Computed values

| crystal | space group | case | functional | remark | result | experiment |
|---|---|---|---|---|---|---|
| Ta<sub>3</sub>Pt<sub>3</sub>Cu<sub>4</sub> | P3m1, #156 | - | r2SCAN-L | - | density of states within about 0.2 eV of the Fermi energy 0.540 states/eV per atom | - |
| La2Rh3Cd | R-3m | - | r2SCAN+D3(BJ)-ATM | - | heat of formation -0.6 eV atom⁻¹ | - |
| CuCdZn<sub>2</sub>O<sub>4</sub> | P3m1, #156 | - | r2SCAN+rVV10 | doubtful: it includes the strain energy of another functional's geometry | heat of formation -1.2 eV atom⁻¹ | - |
| Sr<sub>2</sub>SnBi<sub>2</sub> | Immm, #71 | - | BLYP | - | density of states within about 0.2 eV of the Fermi energy 0.422 states/eV per atom | - |
| Ru<sub>2</sub>Cu<sub>7</sub>Al<sub>3</sub> | I-4m2, #119 | ε<sub>biax</sub> = +1% in the (001) plane | PBEsol+DMFT | - | highest long-lived on-site d-electron moment in the paramagnetic (PM) phase 0.288 μB; largest instantaneous d-shell magnetic moment 1.450 μB; quasi-particle mass in units of the bare band mass 1.207 | - |
| MgHg<sub>4</sub>S<sub>3</sub>Se<sub>2</sub> | R3m, #160 | - | HSE12 | - | computed E<sub>g</sub> (direct) 0.535 eV; orientationally averaged effective hole mass (harmonic average) 0.179 m0 | - |
| Pd<sub>4</sub>In<sub>3</sub>Sn<sub>3</sub> | P3m1, #156 | - | DFT-r2SCAN | - | mass per unit volume 8.762 g/cm³; avg. NN distance r<sub>NN</sub> 2.727 Å; a-axis length 4.263 Å; length of lattice vector c 13.56 Å; mean distance between the palladium site and the 8 closest atoms 2.780 Å | - |
| Ti<sub>3</sub>Sn | Pm-3m, #221 | ε<sub>biax</sub> = -0.8% in the (001) plane | DFT-r2SCAN | - | mass per unit volume 6.102 g/cm³; avg. NN distance r<sub>NN</sub> 2.914 Å; shortest Ti–neighbor distance in the first coordination shell 2.914 Å; distance from Ti to its farthest first-shell neighbor 2.943 Å; strain perpendicular to the (001) plane 1.173 % | unstrained Ti3Sn (P63/mmc): density = 6 g/cm³ |